Calculated properties

compound	case	functional	remark	result
gaseous ZnCl2(NHMe2)	name: dichloro(dimethylamine)zinc	B2GP-PLYP-D3(BJ)//ωB97X-D3(BJ)	not checked against measurements; an electronic state is unsure	vertical ionization energy 10.43 eV
gaseous SiHFCl2	name: dichlorofluorosilane	PBE0-D3(BJ)//ωB97X-D3(BJ)	-	vertical ionization energy 11.91 eV; adiabatic ionization energy 11.37 eV
gaseous BH2(NEt2)	name: (diethylamino)borane	ωB97M-V//ωB97X-D3(BJ)	-	vertical ionization energy 9.34 eV
gaseous NiCl2(AsH3)	name: (arsine)dichloronickel	PBE0-D3(BJ)//ωB97X-D3(BJ)	not checked against measurements	vertical ionization energy 9.56 eV; adiabatic ionization energy 9.12 eV; vertical electron affinity 2.21 eV; adiabatic electron affinity 2.41 eV; anion vertical detachment energy 2.64 eV